Relaxed structures from a DFT study of the aqueous equilibrium [Ce(H2O)8]³⁺ + C5HF6O2⁻ ⇌ [Ce(C5HF6O2)(H2O)6]²⁺ + 2 H2O; ligand, in any protonation state: hexafluoroacetylacetonate

They can include metastable forms and fragments. Learned potentials proposed many of the starting structures.

A dissolved species (5 C, 1 Ce, 6 F, 13 H and 8 O atoms, charge +2, doublet), relaxed in B3LYP-D4 in a continuum of water:
33
pbc="F F F"
Ce 0.012 -1.151 0.309
F -2.457 3.92 -1.41
C -2.588 2.6 -1.213
F -3.544 2.422 -0.28
F -3.044 2.061 -2.36
C -1.28 1.9 -0.772
O -1.411 0.666 -0.586
C -0.125 2.68 -0.63
C 1.1 2.112 -0.253
C 2.337 3.035 -0.136
F 3.31 2.617 -0.968
F 2.833 2.985 1.116
F 2.084 4.32 -0.421
O 1.348 0.914 0.016
H -0.176 3.746 -0.831
O -2.262 -1.911 1.261
O 1.738 -1.768 -1.482
O 2.216 -1.502 1.626
O -0.446 0.21 2.428
O -1.176 -2.201 -1.737
O 0.237 -3.643 0.938
H -2.942 -1.22 1.301
H -2.682 -2.657 0.803
H 2.658 -1.824 -1.176
H 1.582 -2.583 -1.986
H 2.767 -2.247 1.337
H 2.797 -0.726 1.588
H 0.131 0.985 2.525
H -0.413 -0.246 3.285
H -2.126 -2.013 -1.802
H -1.099 -3.165 -1.821
H 1.077 -4.077 0.719
H -0.455 -4.241 0.613

A dissolved species (5 C, 1 Ce, 6 F, 17 H and 10 O atoms, charge +2, doublet), relaxed in B3LYP-D4 in a continuum of water:
39
pbc="F F F"
Ce 0.766 0.551 1.078
F 1.107 1.07 -3.444
C -0.239 1.15 -3.337
F -0.529 2.411 -2.963
F -0.748 0.967 -4.562
C -0.747 0.14 -2.273
O -0.363 0.403 -1.115
C -1.546 -0.923 -2.718
C -2.061 -1.918 -1.868
C -2.919 -3.037 -2.52
F -2.328 -4.236 -2.339
F -3.119 -2.884 -3.839
F -4.131 -3.099 -1.934
O -1.923 -2.054 -0.633
H -1.778 -0.981 -3.778
O 0.464 -0.216 3.536
O 0.972 2.948 0.027
O 2.46 1.991 2.448
O -1.733 -0.094 1.305
O 2.696 0.644 -0.653
O 0.643 -1.936 0.412
O 2.86 -0.855 1.837
O -0.604 2.414 2.354
H 3.213 -0.176 -0.689
H 0.714 2.979 -0.908
H -0.251 -2.105 0.043
H -0.43 -0.191 3.913
H 2.669 -1.672 2.324
H -1.984 -0.518 2.14
H -1.522 2.152 2.528
H 2.338 1.977 3.411
H -0.241 2.67 3.217
H 3.437 -0.339 2.423
H 0.781 -2.599 1.105
H 0.805 -1.101 3.741
H 2.408 0.808 -1.565
H 0.314 3.49 0.492
H -1.902 -0.761 0.602
H 2.451 2.93 2.202

A dissolved species (5 C, 1 Ce, 6 F, 13 H and 8 O atoms, charge +2, doublet), relaxed in B3LYP-D4 in a continuum of water:
33
pbc="F F F"
Ce -0.021 -1.173 0.305
F -2.387 3.915 -1.519
C -2.572 2.639 -1.151
F -3.417 2.639 -0.098
F -3.195 2.009 -2.163
C -1.265 1.902 -0.77
O -1.42 0.674 -0.576
C -0.088 2.656 -0.661
C 1.125 2.063 -0.286
C 2.389 2.951 -0.21
F 3.323 2.503 -1.072
F 2.925 2.889 1.025
F 2.166 4.243 -0.49
O 1.344 0.865 0.008
H -0.116 3.72 -0.877
O -2.366 -1.877 1.131
O 1.764 -1.689 -1.472
O 2.085 -1.492 1.762
O -0.515 0.206 2.406
O -1.166 -2.214 -1.772
O 0.19 -3.657 0.926
H -3.038 -1.178 1.085
H -2.762 -2.642 0.684
H 1.873 -2.624 -1.709
H 2.654 -1.375 -1.247
H 2.682 -2.203 1.479
H 2.637 -0.694 1.789
H 0.129 0.909 2.589
H -0.626 -0.269 3.245
H -2.136 -2.239 -1.738
H -0.896 -3.116 -2.008
H 1.076 -4.054 0.931
H -0.376 -4.29 0.455

A dissolved species (5 C, 1 Ce, 6 F, 17 H and 10 O atoms, charge +2, doublet), relaxed in B3LYP-D4 in a continuum of water:
39
pbc="F F F"
Ce 0.808 0.447 1.06
F 1.13 1.009 -3.46
C -0.209 1.152 -3.339
F -0.432 2.423 -2.943
F -0.738 1.013 -4.561
C -0.759 0.156 -2.284
O -0.333 0.366 -1.13
C -1.643 -0.837 -2.727
C -2.213 -1.802 -1.876
C -3.2 -2.817 -2.514
F -4.437 -2.636 -2.008
F -2.83 -4.078 -2.219
F -3.297 -2.73 -3.85
O -2.052 -1.968 -0.647
H -1.907 -0.859 -3.78
O 0.394 -0.545 3.431
O 1.132 2.812 -0.032
O 2.561 1.848 2.386
O -1.729 -0.03 1.301
O 2.624 0.22 -0.782
O 0.526 -2.028 0.386
O 2.847 -1.022 1.841
O -0.44 2.344 2.397
H 2.484 0.746 -1.585
H 0.879 2.831 -0.968
H -0.374 -2.124 0.004
H 1.163 -0.535 4.023
H 2.602 -1.877 2.229
H -2.011 -0.431 2.136
H -1.367 2.136 2.594
H 2.609 1.687 3.342
H -0.044 2.587 3.249
H 3.419 -0.599 2.501
H 0.587 -2.682 1.099
H -0.321 -0.122 3.933
H 3.538 0.398 -0.509
H 0.521 3.423 0.409
H -1.945 -0.686 0.6
H 2.459 2.809 2.293

A dissolved species (5 C, 1 Ce, 6 F, 15 H and 9 O atoms, charge +2, doublet), relaxed in B3LYP-D4 in a continuum of water:
36
pbc="F F F"
Ce 0.185 0.186 -1.022
F -3.097 -2.436 1.954
C -2.851 -1.208 2.453
F -3.856 -0.407 2.051
F -2.914 -1.295 3.79
C -1.497 -0.682 1.919
O -1.479 -0.531 0.676
C -0.464 -0.456 2.84
C 0.803 -0.011 2.434
C 1.889 0.196 3.517
F 1.495 -0.131 4.756
F 2.279 1.486 3.542
F 2.977 -0.544 3.228
O 1.203 0.253 1.278
H -0.647 -0.639 3.895
O -0.436 2.462 0.073
O 0.28 1.662 -3.184
O -2.239 0.958 -1.67
O 0.899 -2.207 -0.274
O 2.042 -0.755 -2.636
O 2.328 1.681 -0.915
O -0.875 -1.576 -2.635
H -2.914 0.481 -1.161
H 2.99 1.491 -1.599
H 1.506 -2.217 0.483
H -1.803 -1.408 -2.863
H -1.135 2.941 -0.4
H 0.098 1.169 -4
H 1.896 -1.649 -2.983
H 0.3 3.088 0.154
H 1.308 -2.784 -0.939
H -0.352 2.399 -3.19
H -0.42 -1.689 -3.485
H -2.496 0.855 -2.6
H 2.218 -0.206 -3.416
H 2.781 1.522 -0.071

A dissolved species (5 C, 1 Ce, 6 F, 13 H and 8 O atoms, charge +2, doublet), relaxed in B3LYP-D4 in a continuum of water:
33
pbc="F F F"
Ce -0.254 1.135 0.208
F 1.526 -3.471 -2.994
C 1.189 -2.174 -2.955
F 2.274 -1.461 -3.309
F 0.25 -1.97 -3.901
C 0.667 -1.704 -1.577
O 0.434 -0.472 -1.525
C 0.503 -2.663 -0.569
C 0.018 -2.318 0.702
C -0.152 -3.443 1.752
F 0.234 -4.653 1.322
F -1.443 -3.537 2.127
F 0.564 -3.157 2.856
O -0.312 -1.189 1.127
H 0.749 -3.699 -0.779
O 1.841 2.162 -0.892
O 1.567 0.869 2.002
O -1.144 2.697 -1.634
O -0.034 3.519 1.22
O -1.814 1.269 2.245
O -2.51 0.181 -0.576
H 1.986 1.924 -1.821
H -2.044 0.413 2.639
H 1.929 1.675 2.404
H 0.178 4.229 0.592
H -2.489 -0.237 -1.452
H -0.702 3.55 -1.767
H -3.27 0.785 -0.598
H -2.095 2.888 -1.66
H 0.6 3.622 1.947
H 1.909 3.13 -0.858
H -1.512 1.822 2.983
H 1.357 0.279 2.744

A dissolved species (5 C, 1 Ce, 6 F, 11 H and 7 O atoms, charge +2, doublet), relaxed in B3LYP-D4 in a continuum of water:
30
pbc="F F F"
Ce -0.864 0.924 -0.367
F 0.889 -1.066 4.024
C 0.726 -2.001 3.07
F 1.654 -2.949 3.267
F -0.482 -2.568 3.268
C 0.779 -1.356 1.666
O -0.054 -0.43 1.511
C 1.706 -1.848 0.739
C 1.775 -1.34 -0.566
C 2.849 -1.914 -1.522
F 3.627 -0.923 -1.996
F 3.653 -2.822 -0.951
F 2.259 -2.502 -2.581
O 1.055 -0.459 -1.094
H 2.386 -2.641 1.037
O 0.941 2.696 -0.579
O -1.104 0.658 -2.882
O -1.381 2.313 1.705
O -2.617 -0.899 -0.143
O -2.751 2.488 -1.094
H -2.706 2.901 -1.972
H -1.291 1.86 2.559
H -0.325 0.348 -3.372
H 1.561 2.643 -1.326
H -3.524 -0.743 -0.45
H -3.045 3.189 -0.49
H -1.479 1.381 -3.411
H 0.696 3.632 -0.505
H -2.233 2.778 1.744
H -2.699 -1.352 0.712

A dissolved species (5 C, 1 Ce, 6 F, 11 H and 7 O atoms, charge +2, doublet), relaxed in B3LYP-D4 in a continuum of water:
30
pbc="F F F"
Ce -0.174 0.796 -1.004
F -1.234 -2.07 4.021
C -1.655 -1.185 3.106
F -1.829 -0.005 3.73
F -2.864 -1.592 2.673
C -0.689 -1.019 1.91
O -1.067 -0.159 1.078
C 0.461 -1.818 1.868
C 1.364 -1.743 0.8
C 2.579 -2.702 0.799
F 3.709 -2.029 0.517
F 2.423 -3.641 -0.157
F 2.765 -3.338 1.965
O 1.311 -0.996 -0.206
H 0.647 -2.523 2.673
O -0.572 -0.998 -2.762
O -2.691 1.017 -1.26
O -0.575 2.897 0.361
O -0.266 2.296 -3.078
O 2.141 1.836 -0.927
H 2.222 2.802 -0.99
H 0.195 -1.502 -3.079
H 0.328 2.082 -3.815
H -0.231 3.738 0.019
H -3.034 1.802 -1.716
H -3.224 0.929 -0.453
H -1.49 3.078 0.629
H 2.722 1.571 -0.196
H -0.184 3.255 -2.95
H -1.087 -0.777 -3.555

A dissolved species (5 C, 1 Ce, 6 F, 15 H and 9 O atoms, charge +2, doublet), relaxed in B3LYP-D4 in a continuum of water:
36
pbc="F F F"
Ce -1.08 -0.338 -0.198
F 2.44 -0.463 3.508
C 2.551 0.699 2.836
F 3.852 1.024 2.803
F 1.916 1.642 3.561
C 1.897 0.575 1.439
O 0.7 0.212 1.484
C 2.674 0.876 0.311
C 2.135 0.823 -0.981
C 3.053 1.164 -2.179
F 2.55 2.205 -2.872
F 3.115 0.115 -3.025
F 4.31 1.477 -1.833
O 0.967 0.528 -1.322
H 3.713 1.165 0.443
O -1.809 -0.951 2.225
O -2.518 -2.523 -0.29
O -1.808 1.259 -2.121
O -3.64 0.183 -0.052
O 0.578 -2.312 0.172
O -1.253 2.107 0.693
O -0.718 -1.631 -2.452
H -1.199 -0.562 2.873
H -2.691 -0.638 2.481
H -2.715 -2.875 0.592
H -2.09 -3.253 -0.765
H -1.075 1.451 -2.728
H -2.52 0.914 -2.684
H -3.867 1.068 0.275
H -4.155 -0.431 0.497
H 0.998 -2.322 1.047
H 0.215 -3.203 0.05
H -2.082 2.602 0.602
H -0.967 2.24 1.611
H -1.483 -1.603 -3.048
H 0.007 -1.224 -2.953

A dissolved species (5 C, 1 Ce, 6 F, 17 H and 10 O atoms, charge +2, doublet), relaxed in B3LYP-D4 in a continuum of water:
39
pbc="F F F"
Ce 0.324 0.574 1.263
F 1.945 -3.078 -0.979
C 1.847 -2.235 -2.031
F 1.897 -2.976 -3.144
F 2.949 -1.456 -2.013
C 0.571 -1.364 -1.893
O 0.566 -0.653 -0.868
C -0.401 -1.472 -2.898
C -1.617 -0.767 -2.88
C -2.581 -0.976 -4.079
F -2.143 -1.855 -4.994
F -3.779 -1.411 -3.643
F -2.79 0.196 -4.713
O -2.059 0.028 -2.02
H -0.204 -2.137 -3.734
O 1.605 1.073 3.48
O -1.312 2.344 2.236
O 1.107 -1.813 1.908
O -0.993 -0.268 3.415
O -1.891 -0.611 0.679
O 2.893 0.407 0.796
O -0.564 1.941 -0.73
O 1.485 2.933 1.08
H 2.54 1.295 3.349
H 1.246 1.791 4.025
H -1.61 2.057 3.114
H -0.967 3.243 2.356
H 1.47 -2.313 1.159
H 0.398 -2.37 2.266
H -1.47 -1.101 3.271
H -0.39 -0.447 4.154
H -2.05 -0.449 -0.278
H -2.687 -0.304 1.139
H 3.084 -0.094 -0.012
H 3.203 1.31 0.617
H -1.098 1.318 -1.275
H -1.161 2.667 -0.495
H 1.069 3.551 0.459
H 1.568 3.423 1.914

A dissolved species (5 C, 1 Ce, 6 F, 13 H and 8 O atoms, charge +2, doublet), relaxed in B3LYP-D4 in a continuum of water:
33
pbc="F F F"
Ce -0.862 0.316 -0.787
F 0.3 -3.61 2.375
C 0.512 -2.408 2.949
F -0.578 -2.119 3.684
F 1.546 -2.54 3.792
C 0.721 -1.326 1.862
O -0.277 -1.161 1.123
C 1.958 -0.667 1.809
C 2.202 0.345 0.872
C 3.597 1.013 0.853
F 4.449 0.517 1.762
F 4.165 0.863 -0.359
F 3.485 2.336 1.08
O 1.417 0.808 0.01
H 2.739 -0.943 2.511
O -2.49 0.754 -2.737
O -0.724 2.875 -1.091
O -0.517 -2.01 -1.84
O -3.077 -0.931 -0.289
O -1.828 1.446 1.299
O 0.64 0.549 -2.871
H -2.586 2.044 1.204
H -3.288 -1.647 -0.91
H -0.161 3.334 -0.446
H -1.074 -2.727 -1.499
H -2.347 1.553 -3.268
H 0.22 0.86 -3.688
H -0.394 3.155 -1.96
H 1.422 1.112 -2.752
H -3.103 -1.343 0.59
H -3.433 0.762 -2.507
H -2.049 0.857 2.037
H -0.584 -2.066 -2.807

A dissolved species (5 C, 1 Ce, 6 F, 11 H and 7 O atoms, charge +2, doublet), relaxed in B3LYP-D4 in a continuum of water:
30
pbc="F F F"
Ce 1.27 0.348 -0.089
F -4.083 -0.962 -2.159
C -2.832 -0.553 -2.415
F -2.293 -1.422 -3.291
F -2.913 0.641 -3.034
C -1.941 -0.442 -1.155
O -0.767 -0.075 -1.403
C -2.508 -0.747 0.09
C -1.761 -0.67 1.273
C -2.465 -1.004 2.61
F -2.456 0.075 3.417
F -1.807 -1.988 3.251
F -3.74 -1.394 2.469
O -0.555 -0.35 1.41
H -3.55 -1.048 0.139
O 3.732 1.008 -0.293
O 0.74 2.497 1.165
O 1.414 1.846 -2.14
O 2.422 -0.669 1.957
O 1.8 -1.884 -1.151
H 1.376 -2.111 -1.995
H 2.277 2.028 -2.547
H 3.973 1.768 -0.848
H 0.326 2.419 2.04
H 1.873 -0.795 2.748
H 0.807 1.664 -2.876
H 3.254 -0.281 2.273
H 2.724 -2.172 -1.232
H 4.247 1.108 0.524
H 1.437 3.166 1.262

A dissolved species (5 C, 1 Ce, 6 F, 11 H and 7 O atoms, charge +2, doublet), relaxed in B3LYP-D4 in a continuum of water:
30
pbc="F F F"
Ce -0.866 0.92 -0.362
F 0.903 -1.074 4.025
C 0.726 -2.008 3.072
F 1.647 -2.963 3.263
F -0.485 -2.563 3.276
C 0.778 -1.361 1.668
O -0.057 -0.437 1.514
C 1.706 -1.851 0.74
C 1.777 -1.337 -0.562
C 2.852 -1.907 -1.519
F 3.627 -0.914 -1.995
F 3.66 -2.812 -0.949
F 2.263 -2.498 -2.578
O 1.058 -0.453 -1.087
H 2.386 -2.644 1.037
O 0.942 2.69 -0.573
O -1.099 0.655 -2.878
O -1.375 2.301 1.712
O -2.613 -0.91 -0.143
O -2.75 2.484 -1.098
H -2.716 2.888 -1.98
H -1.437 1.83 2.56
H -0.315 0.355 -3.365
H 1.565 2.629 -1.316
H -3.52 -0.76 -0.455
H -3.055 3.183 -0.498
H -1.481 1.374 -3.407
H 0.698 3.628 -0.509
H -2.124 2.918 1.698
H -2.696 -1.363 0.712

A dissolved species with 12 outer waters (5 C, 1 Ce, 6 F, 39 H and 21 O atoms, charge +2, doublet), relaxed in B3LYP-D4 in a continuum of water:
72
pbc="F F F"
Ce 1.798 0.194 0.23
F 1.706 -0.775 5.195
C 2.202 0.462 5.018
F 3.15 0.656 5.947
F 1.203 1.333 5.269
C 2.703 0.643 3.565
O 1.882 0.261 2.703
C 3.964 1.225 3.362
C 4.46 1.459 2.073
C 5.84 2.141 1.93
F 5.707 3.327 1.303
F 6.66 1.382 1.179
F 6.456 2.369 3.099
O 3.918 1.192 0.972
H 4.563 1.512 4.222
O -0.216 -1.197 0.988
O -1.515 -1.234 -1.6
O 1.984 2.021 -1.517
O -1.639 1.363 -0.951
O 3.039 -1.974 0.652
O 0.081 1.91 0.989
O 1.139 -0.938 -2
H -0.923 -0.649 1.438
H -0.651 -1.578 0.206
H -1.64 -0.267 -1.387
H -1.895 -1.352 -2.484
H 1.209 2.078 -2.13
H 1.984 2.868 -1.009
H -2.528 1.643 -0.63
H -1.369 1.882 -1.741
H 2.505 -2.494 1.304
H 3.04 -2.503 -0.184
H -0.623 1.789 0.287
H -0.346 1.663 1.826
H 0.16 -1.1 -1.93
H 1.253 -0.322 -2.741
O 2.861 -3.112 -1.843
H 2.399 -3.962 -1.893
H 2.18 -2.434 -2.051
O -3.604 -2.398 -0.174
H -3.788 -3.263 -0.571
H -2.818 -2.044 -0.656
O -5.482 -0.406 -0.459
H -4.861 -1.172 -0.41
H -5.653 -0.281 -1.406
O 1.25 -3.057 2.426
H 0.946 -3.962 2.258
H 0.587 -2.474 1.991
O 1.78 4.027 0.36
H 1.088 3.437 0.731
H 1.326 4.859 0.159
O -0.252 2.244 -3.118
H -0.302 3.076 -3.613
H -0.563 1.534 -3.746
O -3.893 1.573 0.489
H -4.544 0.904 0.149
H -4.415 2.335 0.781
O -3.602 -2.132 2.575
H -3.581 -2.332 1.609
H -3.086 -2.839 2.992
O -2.137 0.18 2.234
H -2.683 -0.603 2.484
H -2.723 0.706 1.645
O -3.782 0.181 -3.419
H -4.142 -0.715 -3.335
H -3.597 0.451 -2.504
O 0.067 -2.125 -4.753
H -0.51 -2.902 -4.812
H 0.561 -2.251 -3.926
O -1.283 0.326 -4.694
H -2.162 0.193 -4.274
H -0.84 -0.552 -4.681

A dissolved species with 12 outer waters (5 C, 1 Ce, 6 F, 39 H and 21 O atoms, charge +2, doublet), relaxed in B3LYP-D4 in a continuum of water:
72
pbc="F F F"
Ce -0.559 -0.513 0.075
F 2.437 -1.725 3.98
C 2.995 -0.646 3.402
F 4.325 -0.808 3.44
F 2.693 0.42 4.172
C 2.428 -0.434 1.977
O 1.183 -0.466 1.925
C 3.335 -0.192 0.931
C 2.898 0.204 -0.336
C 3.985 0.564 -1.379
F 4.174 1.9 -1.42
F 3.613 0.175 -2.61
F 5.175 0 -1.12
O 1.716 0.361 -0.736
H 4.402 -0.244 1.131
O -1.307 -1.413 2.45
O -2.01 -2.684 -0.486
O -1.364 1.439 -1.551
O -3.146 0.067 0.443
O 1.003 -2.555 -0.001
O -0.688 1.608 1.466
O -0.186 -1.144 -2.496
H -0.557 -1.195 3.027
H -2.112 -0.977 2.836
H -2.067 -3.24 0.327
H -1.496 -3.226 -1.125
H -0.579 1.86 -1.985
H -1.867 1 -2.274
H -3.269 1.036 0.33
H -3.687 -0.369 -0.252
H 1.052 -3.118 0.811
H 0.76 -3.168 -0.722
H -1.396 2.222 1.193
H 0.16 2.135 1.483
H -0.998 -0.847 -2.974
H 0.541 -0.602 -2.841
O 0.983 -4.26 2.134
H 1.246 -3.864 2.979
H 0.002 -4.323 2.177
O -1.775 -4.006 1.93
H -1.684 -3.092 2.3
H -2.467 -4.445 2.449
O 0.977 2.399 -2.44
H 1.267 2.253 -3.373
H 1.346 1.647 -1.927
O -2.582 -0.21 -3.386
H -2.921 -0.076 -4.283
H -3.279 -0.695 -2.88
O -3.626 -0.226 3.106
H -3.676 -0.125 2.125
H -4.323 -0.859 3.339
O 1.632 2.927 1.484
H 1.707 3.526 0.705
H 1.774 3.487 2.279
O 1.842 4.434 -0.831
H 1.524 3.77 -1.492
H 1.21 5.167 -0.883
O -2.885 2.801 0.165
H -3.445 3.553 -0.077
H -2.377 2.539 -0.641
O -0.169 -3.819 -2.208
H -0.086 -2.932 -2.626
H -0.097 -4.48 -2.912
O -4.154 -1.492 -1.586
H -3.485 -2.124 -1.219
H -4.988 -1.978 -1.669
O 1.83 1.972 -5.015
H 2.307 1.129 -5.069
H 1.115 1.889 -5.665
O 2.062 4.365 3.838
H 2.355 5.281 3.711
H 1.254 4.443 4.37

A dissolved species with 12 outer waters (5 C, 1 Ce, 6 F, 37 H and 20 O atoms, charge +2, doublet), relaxed in B3LYP-D4 in a continuum of water:
69
pbc="F F F"
Ce -1.172 0.835 0.402
F -4.567 4.859 -2.246
C -4.5 3.729 -1.527
F -5.34 3.86 -0.482
F -4.975 2.73 -2.297
C -3.074 3.387 -1.033
O -3.012 2.319 -0.38
C -2.032 4.272 -1.346
C -0.717 4.03 -0.924
C 0.372 5.072 -1.281
F -0.113 6.203 -1.814
F 1.24 4.544 -2.168
F 1.077 5.408 -0.186
O -0.276 3.045 -0.29
H -2.252 5.174 -1.91
O -0.747 -1.487 1.228
O 0.116 0.406 -1.791
O 1.294 0.961 1.082
O -1.745 1.695 2.691
O -2.74 -0.613 -0.997
O 0.441 -2.163 -1.154
H -0.22 -1.883 0.493
H -0.258 -1.661 2.066
H 0.332 -0.556 -1.667
H 0.977 0.885 -1.734
H 1.771 0.143 1.373
H 1.824 1.297 0.32
H -0.876 1.919 3.135
H -2.218 1.103 3.297
H -2.502 -1.561 -1.138
H -2.723 -0.203 -1.894
H 1.262 -2.682 -1.089
H -0.291 -2.735 -1.473
O 0.73 2.177 3.557
H 1.084 1.822 2.712
H 0.863 1.461 4.215
O 0.808 0.055 5.395
H 0.055 0.137 6.003
H 1.585 -0.025 5.971
O 2.674 -1.257 1.895
H 3.471 -1.022 2.394
H 2.035 -1.618 2.561
O 3.631 -0.9 -2.092
H 3.011 -0.977 -2.852
H 3.374 -1.617 -1.475
O 1.809 -0.79 -4.211
H 1.442 -1.638 -4.507
H 1.06 -0.336 -3.79
O 0.651 -1.958 3.545
H 0.549 -2.818 3.98
H 0.659 -1.281 4.265
O -2.017 -3.247 -1.488
H -2.459 -3.728 -2.203
H -1.956 -3.878 -0.722
O 2.587 1.458 -1.266
H 3.041 2.219 -1.658
H 3.093 0.645 -1.536
O -1.615 -4.806 0.678
H -1.802 -5.751 0.572
H -0.644 -4.752 0.861
O 2.918 -2.962 -0.196
H 2.939 -2.363 0.595
H 3.728 -3.494 -0.157
O 1.068 -4.635 1.271
H 1.139 -4.222 2.145
H 1.663 -4.1 0.702
O -2.157 0.794 -3.308
H -1.244 0.716 -2.95
H -2.132 0.356 -4.172

A dissolved species with 12 outer waters (5 C, 1 Ce, 6 F, 37 H and 20 O atoms, charge +2, doublet), relaxed in B3LYP-D4 in a continuum of water:
69
pbc="F F F"
Ce -1.221 0.123 0.116
F -2.954 5.481 -1.684
C -3.282 4.226 -1.344
F -4.101 4.295 -0.276
F -3.998 3.702 -2.36
C -2.067 3.322 -1.025
O -2.392 2.166 -0.67
C -0.779 3.856 -1.168
C 0.363 3.087 -0.899
C 1.751 3.728 -1.143
F 2.424 3.031 -2.079
F 2.492 3.691 -0.013
F 1.701 5.005 -1.546
O 0.424 1.908 -0.484
H -0.663 4.882 -1.507
O -3.54 0.098 1.212
O 0.175 -0.685 -1.824
O 0.91 -0.563 1.4
O -1.194 1.657 2.209
O -2.782 -0.621 -1.779
O -1.448 -2.409 0.632
H -4.26 0.147 0.547
H -3.667 -0.744 1.712
H 0.028 -1.561 -2.245
H 1.158 -0.611 -1.725
H 1.11 -1.525 1.296
H 1.745 -0.074 1.175
H -0.692 1.249 2.953
H -2.103 1.759 2.53
H -3.709 -0.352 -1.6
H -2.782 -1.602 -1.858
H -0.568 -2.828 0.783
H -1.823 -2.852 -0.17
O -2.348 -3.342 -1.753
H -2.895 -4.12 -1.935
H -1.493 -3.47 -2.232
O 4.736 0.231 3.002
H 5.056 -0.682 3.052
H 4.109 0.33 3.764
O 3.225 0.695 0.824
H 3.829 0.532 1.598
H 3.134 1.657 0.747
O -3.498 -2.348 2.459
H -2.69 -2.505 1.916
H -3.189 -2.312 3.377
O 2.876 -0.659 -1.542
H 3.11 -0.177 -0.715
H 3.349 -0.203 -2.278
O 2.403 -3.316 -1.407
H 2.708 -2.374 -1.484
H 3.18 -3.871 -1.573
O 0.11 -3.271 -2.885
H 0.283 -3.364 -3.834
H 0.972 -3.435 -2.429
O 0.442 0.238 3.933
H -0.055 -0.424 4.439
H 0.65 -0.194 3.064
O 2.949 0.564 5.043
H 3 1.453 5.425
H 2.032 0.49 4.681
O 4.158 0.663 -3.588
H 4.631 0.079 -4.202
H 3.53 1.146 -4.147
O -5.259 0.35 -0.962
H -5.442 1.266 -1.226
H -6.1 -0.122 -1.069
O 1.128 -3.238 0.983
H 1.467 -3.867 1.636
H 1.645 -3.382 0.149
